DFT results

dicobalt hexacarbonyl tert-butylacetylene adsorbed on fluorinated bixbyite In2O3(111), with 3.4 bridging F per nm², 0.56 intact molecules per nm² | RPBE-D3//r²SCAN+rVV10 (remark: not checked against measurements) | E_ad (negative values indicate attraction to the surface): -0.82 eV
SF6 on clean β-Si3N4(0001), 0.67 intact molecules per nm² | ωB97M-V//r²SCAN+rVV10 (remark: not checked against measurements; the surface is metastable, as it has a lower form; at best metastable, as a reacted form is lower in r2SCAN+rVV10) | E_ad (negative values indicate attraction to the surface): -0.45 eV
H2O on acac-precovered Ru(0001) (2.5 acac/nm²), 1.59 nm² cell, acac: acetylacetonate | r²SCAN+rVV10//rev-vdW-DF2 (remark: the same calculation in rev-vdW-DF2 missed its lab check on clean surfaces) | adsorption energy, with more negative values meaning stronger binding: -1.55 eV
CO adsorbed on Al/Co-terminated CoAl(110) precovered with 13.2 Al per nm², 0.91 nm² cell | rev-vdW-DF2 (remark: this method missed its lab check on clean surfaces) | adsorption energy, with more negative values meaning stronger binding: -1.37 eV | ΔE_ads relative to the clean surface (positive = weaker adsorption): 0.93 eV
Si2H6 adsorbed on Ni/Si-terminated NiSi(111) precovered with 8.6 CO per nm², 1.16 nm² cell | optB88-vdW//rev-vdW-DF2 (remark: the same calculation in rev-vdW-DF2 missed its lab check on clean surfaces; the surface itself rearranges) | adsorption energy, with more negative values meaning stronger binding: -0.48 eV
SiF4 adsorbed on Si-terminated Mo3Si(110) precovered with 14.8 Si per nm², 1.35 nm² cell | r²SCAN+rVV10//rev-vdW-DF2 (remark: the same calculation in rev-vdW-DF2 missed its lab check on clean surfaces; the layer has a lower arrangement that the search missed) | adsorption energy, with more negative values meaning stronger binding: -0.30 eV | ΔE_ads relative to the clean surface (positive = weaker adsorption): -0.02 eV
MoF6 on O-precovered Mo(321) (10.8 O/nm²), lateral cell area: 1.11 nm² | r²SCAN+rVV10//rev-vdW-DF2 (remark: the same calculation in rev-vdW-DF2 missed its lab check on clean surfaces; the layer rearranges into a higher form than its reference, and a lower one may exist; it may split as it lands) | adsorption energy, with more negative values meaning stronger binding: -2.29 eV
SiH2(NEt2)2 adsorbed on bare Cu2O(111), 0.81 intact molecules per nm² | RPBE-D3//r²SCAN+rVV10 (remark: not checked against measurements; at best metastable, as a reacted form is lower in r2SCAN+rVV10) | E_ad (negative values indicate attraction to the surface): -2.09 eV
H2 on Co/Si-terminated CoSi(100) with 13.7 preadsorbed Si atoms per nm², lateral cell area: 1.17 nm² | RPBE//rev-vdW-DF2 (remark: the same calculation in rev-vdW-DF2 missed its lab check on clean surfaces) | adsorption energy, with more negative values meaning stronger binding: 0.02 eV
H2 on F-precovered Ir(211) (14.6 F/nm²), lateral cell area: 1.09 nm² | RPBE//rev-vdW-DF2 (remark: the same calculation in rev-vdW-DF2 missed its lab check on clean surfaces; the layer has a lower arrangement that the search missed) | adsorption energy, with more negative values meaning stronger binding: 0.01 eV
SiH4 adsorbate on CoSi2(111) (Si termination) precovered with diisopropylacetamidinate at 1.3 nm⁻², 1.49 nm² cell, iPr-amd: N,N'-diisopropylacetamidinate | RPBE//rev-vdW-DF2 (remark: the same calculation in rev-vdW-DF2 missed its lab check on clean surfaces) | adsorption energy, with more negative values meaning stronger binding: 0.18 eV
CoCp2 adsorbed on bare Rh(111), 1.01 intact molecules per nm² | r²SCAN+rVV10 (remark: this method missed its lab check; partly dissociated, with a bond stretched by over 18%) | E_ad (negative values indicate attraction to the surface): -3.39 eV
PH3 adsorbed on diamond(111), with one H on each top C atom, coverage 1.14 per nm², intact | rev-vdW-DF2//r²SCAN+rVV10 (remark: not checked against measurements) | E_ad (negative values indicate attraction to the surface): -0.15 eV
SiH3N(CH3)2 on NbSi2(10-12) with Si termination and an Cl precoverage of 9.1 per nm², lateral cell area: 1.53 nm² | rev-vdW-DF2 (remark: this method missed its lab check on clean surfaces; the surface itself rearranges; an adsorbed state may be short-lived; the layer has a lower arrangement that the search missed; the search may have missed a lower arrangement of the layer; may include a further rebuilding of the surface) | adsorption energy, with more negative values meaning stronger binding: -0.48 eV
HMe-amd adsorbed on Al-terminated NiAl(100), HMe-amd: N,N'-dimethylacetamidine | RPBE//rev-vdW-DF2 (remark: the same calculation in rev-vdW-DF2 missed its lab check) | adsorption energy, with more negative values meaning stronger binding: -1.73 eV | E_f [CH4(g)/NH3(g)/H2(g) reference]: 3.59 eV
AlH(N(CH3)2)2 adsorbed on Al/Cu-terminated θ-CuAl2(101) | RPBE//rev-vdW-DF2 (remark: the same calculation in rev-vdW-DF2 missed its lab check) | adsorption energy, with more negative values meaning stronger binding: -0.87 eV | energy of formation from Al(s), CH4(g), NH3(g) and H2(g): 3.69 eV
CoCp(CO)2 adsorbed on hydroxylated monoclinic HfO2(001), with 7.6 bridging OH per nm², 0.95 intact molecules per nm² | rev-vdW-DF2//r²SCAN+rVV10 (remark: not checked against measurements) | E_ad (negative values indicate attraction to the surface): -0.67 eV
CH3 adsorbate on tetragonal MoSi2(112) (Si termination) precovered with (CH3)3CN at 2.4 nm⁻², lateral cell area: 1.65 nm² | rev-vdW-DF2 (remark: this method missed its lab check on clean surfaces) | adsorption energy, with more negative values meaning stronger binding: -2.49 eV
WF6 on hydroxylated MgO(111) (13.1 μ-OH per nm²), 1.09 intact molecules per nm² | HSE06-D3//r²SCAN+rVV10 (remark: not checked against measurements; at best metastable, as a reacted form is lower in r2SCAN+rVV10; a bond of the surface opens) | E_ad (negative values indicate attraction to the surface): -2.00 eV
clean InP(110) with adsorbed BF3, 0.68 intact molecules per nm² | r²SCAN+rVV10 (remark: this method missed its lab check) | E_ad (negative values indicate attraction to the surface): -0.85 eV
MoO2Cl2 adsorbed on H-terminated Ge(111), with one H on each top Ge atom, 0.80 intact molecules per nm² | r²SCAN+rVV10 (remark: not checked against measurements) | E_ad (negative values indicate attraction to the surface): -0.33 eV
Cl atom on the mixed Al/Rh-terminated RhAl(110) surface bearing 6.9 Al(CH3)/nm², lateral cell area: 1.01 nm² | r²SCAN+rVV10//rev-vdW-DF2 (remark: the same calculation in rev-vdW-DF2 missed its lab check on clean surfaces; the layer rearranges into a higher form than its reference, and a lower one may exist) | adsorption energy, with more negative values meaning stronger binding: -2.65 eV | ΔE_ads relative to the clean surface (positive = weaker adsorption): 1.04 eV
O2 on GaN(0001) with 0.75 Cl per top Ga atom, 0.95 intact molecules per nm² | RPBE-D3//r²SCAN+rVV10 (remark: not checked against measurements; the slab has an unscreened polarization field) | E_ad (negative values indicate attraction to the surface): -0.08 eV
SiH3N(CH3)2 adsorbed on Si-terminated NiSi2(111) precovered with 15.6 Ni per nm², 1.15 nm² cell | r²SCAN+rVV10//rev-vdW-DF2 (remark: the same calculation in rev-vdW-DF2 missed its lab check on clean surfaces) | adsorption energy, with more negative values meaning stronger binding: -2.79 eV
SiH3Cl adsorbed on Si-terminated PtSi(011) (axes b < a < c) precovered with 5.1 F per nm², 1.58 nm² cell | rev-vdW-DF2 (remark: this method missed its lab check on clean surfaces) | adsorption energy, with more negative values meaning stronger binding: -0.34 eV | ΔE_ads relative to the clean surface (positive = weaker adsorption): -0.02 eV
SiH3(NMe2) adsorbed on AlN(10-10), with one OH on each top Al and one H on each top N, 1.08 intact molecules per nm² | rev-vdW-DF2//r²SCAN+rVV10 (remark: not checked against measurements; the surface is metastable, as it has a lower form) | E_ad (negative values indicate attraction to the surface): -0.50 eV
ClF3 on the (101) surface of α-cristobalite SiO2 carrying 4.9 F atoms per nm², 0.61 intact molecules per nm² | r²SCAN+rVV10 (remark: not checked against measurements) | E_ad (negative values indicate attraction to the surface): -0.36 eV